Computed values

Formula & System & Functional & Remark & Smallest-magnitude principal value of the ⁶⁹Ga hyperfine tensor [MHz] & ⁶⁹Ga principal hyperfine coupling constant (second largest in magnitude) [MHz] & Largest-magnitude principal value of the ⁶⁹Ga hyperfine tensor [MHz] \\
\hline
wurtzite GaN & rhodium at an interstitial site, charge +2, spin 1/2, about Cs symmetry, nucleus: Ga with 4 N at 1.82 to 2.07 Å and 1 Rh at 2.29 Å, 2.29 Å from the atom with the most spin & hybrid DFT (HSE06) & the isotropic part lacks core polarization & -27.7 & -31.9 & -32.5 \\